Within LDA, Ba2BiAsO6 (space group Fm-3m) is found to have a shear modulus (Hill average) of 72.49 GPa, a Young's modulus (Hill average) of 186.4 GPa, a Poisson's ratio (Hill average) of 0.286, a longitudinal speed of sound in a polycrystal of 5.623 km/s and a transverse speed of sound in a polycrystal of 3.080 km/s. BaIrCu2 (space group R-3m) was studied in PET-OMat-S (machine-learned potential), where its shear modulus (Hill average) equals 21.80 GPa, its Young's modulus (Hill average) equals 59.03 GPa, its elastic constant C11 equals 158.4 GPa, its elastic constant C12 equals 78.92 GPa, its elastic constant C13 equals 18.07 GPa and its elastic constant C33 equals 99.32 GPa. Au₂Ag₆Sb (gold silver antimonide) (space group Immm, #71) was studied in r²SCAN, where its shear modulus (Hill average) equals 23.80 GPa, its Young's modulus (Hill average) equals 66.20 GPa, its Poisson's ratio (Hill average) equals 0.391, its longitudinal speed of sound in a polycrystal equals 3.365 km/s, its transverse speed of sound in a polycrystal equals 1.426 km/s and its elastic Debye temperature equals 182.0 K. Within PET-OMat-S (machine-learned potential), MgCrIn₄Se₈ (magnesium chromium indium selenide) (space group R3m, #160) is found to have a shear modulus (Hill average) of 16.73 GPa, a Young's modulus (Hill average) of 45.07 GPa, an elastic constant C11 of 77.07 GPa, an elastic constant C12 of 36.82 GPa, an elastic constant C13 of 33.04 GPa and an elastic constant C33 of 82.36 GPa. LaZnSi (space group P-6m2) was studied in MACE-MPA-0 (machine-learned potential), where its shear modulus (Hill average) equals 48.76 GPa, its Young's modulus (Hill average) equals 117.2 GPa, its elastic constant C11 equals 140.9 GPa, its elastic constant C12 equals 29.48 GPa, its elastic constant C13 equals 34.97 GPa and its elastic constant C33 equals 110.8 GPa. Within PET-OMAD-S (machine-learned potential), the Ta-Nb compound Ta₉Nb₂ (space group C2/m, #12) is found to have a shear modulus (Hill average) of 23.47 GPa, a Young's modulus (Hill average) of 67.33 GPa, a Poisson's ratio (Hill average) of 0.434, a longitudinal speed of sound in a polycrystal of 3.608 km/s, a transverse speed of sound in a polycrystal of 1.230 km/s and an elastic Debye temperature of 159.9 K. Ti3Ag2Al (space group P4/mmm) was studied in EAM (force field), where its shear modulus (Hill average) equals 26.44 GPa, its Young's modulus (Hill average) equals 72.31 GPa, its elastic constant C11 equals 163.6 GPa, its elastic constant C12 equals 53.62 GPa, its elastic constant C13 equals 75.72 GPa and its elastic constant C33 equals 98.51 GPa. Within SevenNet-l3i5 (machine-learned potential), NbAs (niobium monoarsenide) (space group I4₁md, #109) is found to have a shear modulus (Hill average) of 71.40 GPa, a Young's modulus (Hill average) of 189.0 GPa, an elastic constant C11 of 269.9 GPa, an elastic constant C12 of 168.8 GPa, an elastic constant C13 of 138.6 GPa and an elastic constant C33 of 203.4 GPa. Co4FeVS8 (space group R3m) was studied in PET-OMat-S (machine-learned potential), where its shear modulus (Hill average) equals 55.25 GPa, its Young's modulus (Hill average) equals 140.3 GPa, its elastic constant C11 equals 178.8 GPa, its elastic constant C12 equals 64.96 GPa, its elastic constant C13 equals 63.96 GPa and its elastic constant C33 equals 169.8 GPa. Within r²SCAN, LiIrSe2 (space group P-3m1) (at 4 GPa) is found to have a shear modulus (Hill average) of 49.04 GPa, a Young's modulus (Hill average) of 124.0 GPa, an elastic constant C11 of 202.4 GPa, an elastic constant C12 of 74.96 GPa and an elastic constant C13 of 53.91 GPa. BeHg3S2Te2 (space group R3m) (on the lattice of BeCd3S2Te2) was studied in SG4, where its shear modulus (Hill average) equals 12.87 GPa, its Young's modulus (Hill average) equals 35.86 GPa, its elastic constant C11 equals 76.39 GPa, its elastic constant C12 equals 41.36 GPa, its elastic constant C13 equals 42.17 GPa and its elastic constant C33 equals 104.5 GPa. Within MACE-MPA-0 (machine-learned potential), the Mg-Sc-Pt compound Mg₂ScPt₉ (space group R3̄m, #166) is found to have a shear modulus (Hill average) of 27.20 GPa, a Young's modulus (Hill average) of 77.52 GPa, an elastic constant C11 of 252.7 GPa, an elastic constant C12 of 143.9 GPa, an elastic constant C13 of 117.3 GPa and an elastic constant C33 of 292.2 GPa. CdLa₂MnO₆ (cadmium lanthanum manganese oxide) (space group R3̄, #148) was studied in GGA-PBEsol, where its shear modulus (Hill average) equals 35.12 GPa, its Young's modulus (Hill average) equals 97.51 GPa, its elastic constant C11 equals 236.3 GPa, its elastic constant C12 equals 126.7 GPa, its elastic constant C13 equals 91.45 GPa and its elastic constant C33 equals 224.6 GPa. the Pt-Cu-Zn compound Pt₃CuZn₄ (space group Cmcm, #63) was studied in PET-OMat-S (machine-learned potential), where its shear modulus (Hill average) equals 56.53 GPa, its Young's modulus (Hill average) equals 151.3 GPa, its Poisson's ratio (Hill average) equals 0.338, its longitudinal speed of sound in a polycrystal equals 4.183 km/s, its transverse speed of sound in a polycrystal equals 2.069 km/s and its elastic Debye temperature equals 284.8 K. the Mn-Fe-Co-Ga compound MnFeCo₄Ga₂ (space group P4/mmm, #123) was studied in MACE-MPA-0 (machine-learned potential), where its shear modulus (Hill average) equals 92.07 GPa, its Young's modulus (Hill average) equals 238.2 GPa, its elastic constant C11 equals 355.1 GPa, its elastic constant C12 equals 57.67 GPa, its elastic constant C13 equals 163.2 GPa and its elastic constant C33 equals 251.4 GPa. In the lab, Ta0.4W0.6 (alloy, Im-3m) shows a Young's modulus of 290 GPa (polycrystal, powder metallurgy, read from smoothed curve). Ta2W3 (space group I4/mmm) was studied in EAM (force field), where its shear modulus (Hill average) equals 113.7 GPa, its Young's modulus (Hill average) equals 296.8 GPa, its elastic constant C11 equals 380.9 GPa, its elastic constant C12 equals 189.9 GPa, its elastic constant C13 equals 189.8 GPa and its elastic constant C33 equals 384.5 GPa. Within PET-OMat-S (machine-learned potential), the Ta-In compound Ta₇In (space group Cmmm, #65) is found to have a shear modulus (Hill average) of 64.70 GPa, a Young's modulus (Hill average) of 171.5 GPa, a Poisson's ratio (Hill average) of 0.326, a longitudinal speed of sound in a polycrystal of 4.036 km/s, a transverse speed of sound in a polycrystal of 2.053 km/s and an elastic Debye temperature of 258.1 K. Within EAM (force field), the Pt-Ag compound PtAg₃ (space group I4/mmm, #139) is found to have a shear modulus (Hill average) of 45.15 GPa, a Young's modulus (Hill average) of 122.8 GPa, an elastic constant C11 of 180.7 GPa, an elastic constant C12 of 125.6 GPa, an elastic constant C13 of 130.5 GPa and an elastic constant C33 of 183.1 GPa. the Ti-Mo-Co-Al compound Ti₃MoCoAl₅ (space group P4mm, #99) was studied in PET-OMat-S (machine-learned potential), where its shear modulus (Hill average) equals 62.80 GPa, its Young's modulus (Hill average) equals 161.6 GPa, its elastic constant C11 equals 207.8 GPa, its elastic constant C12 equals 71.48 GPa, its elastic constant C13 equals 105.7 GPa and its elastic constant C33 equals 158.0 GPa. SrPt₂O₆ (strontium platinum oxide) (space group P3̄1m, #162) was studied in PET-OMat-S (machine-learned potential), where its shear modulus (Hill average) equals 34.11 GPa, its Young's modulus (Hill average) equals 90.79 GPa, its elastic constant C11 equals 173.0 GPa, its elastic constant C12 equals 100.4 GPa, its elastic constant C13 equals 60.80 GPa and its elastic constant C33 equals 88.99 GPa. In₆P₂AsSb₃ (space group P3m1, #156) was studied in r²SCAN, where its shear modulus (Hill average) equals 24.22 GPa, its Young's modulus (Hill average) equals 62.78 GPa, its elastic constant C11 equals 84.37 GPa, its elastic constant C12 equals 38.66 GPa, its elastic constant C13 equals 27.66 GPa and its elastic constant C33 equals 104.9 GPa. In₃AlAs₂Sb₂ (space group Pmm2, #25) was studied in PET-MAD-S 1.6 (machine-learned potential), where its shear modulus (Hill average) equals 24.86 GPa, its Young's modulus (Hill average) equals 64.20 GPa, its Poisson's ratio (Hill average) equals 0.291, its Vickers hardness (empirical estimate) equals 3.753 GPa, its longitudinal speed of sound in a polycrystal equals 4.001 km/s and its transverse speed of sound in a polycrystal equals 2.171 km/s. the Fe-Co-Pt-Ni compound Fe₆CoPt₂Ni (space group P4mm, #99) was studied in SevenNet-l3i5 (machine-learned potential), where its shear modulus (Hill average) equals 48.31 GPa, its Young's modulus (Hill average) equals 132.5 GPa, its elastic constant C11 equals 205.7 GPa, its elastic constant C12 equals 135.7 GPa, its elastic constant C13 equals 166.6 GPa and its elastic constant C33 equals 216.7 GPa. Within PET-OMAD-S (machine-learned potential), fluorite-type magnesium dihydride is found to have a shear modulus (Hill average) of 18.02 GPa, a Young's modulus (Hill average) of 49.18 GPa, an elastic constant C11 of 143.2 GPa, an elastic constant C12 of 18.95 GPa, an elastic constant C44 of 5.14 GPa and a Poisson's ratio (Hill average) of 0.364.